Computed values

When the reaction N2O* → NO* + N* on Ir(111) precovered with 9.7 O per nm² (1.03 nm² cell) is calculated with optB88-vdW//rev-vdW-DF2 (remark: the same calculation in rev-vdW-DF2 missed its lab check on clean surfaces' barriers; the layer rearranges into a higher form than its reference, and a lower one may exist; the search may have missed a lower arrangement of the layer), the activation barrier from the adsorbed reactant is 1.49 eV, the reverse activation barrier from the separately adsorbed products is 0.70 eV and the energy of the transition state relative to the gas-phase reactant is 1.19 eV.
When CCO* dissociation to C2* + O* on CHC/Rh(211) with 3.7 CHC species/nm² (1.07 nm² cell) is calculated with rev-vdW-DF2 (remark: this method missed its lab check on clean surfaces' barriers; the barrier may be too high, as the path starts above the reactants' lowest state; the layer rearranges into a higher form than its reference, and a lower one may exist), the activation barrier from the adsorbed reactant is 2.64 eV, the reverse activation barrier from the separately adsorbed products is 1.50 eV and the energy of the transition state less that on the clean surface, both relative to the gas is 1.21 eV.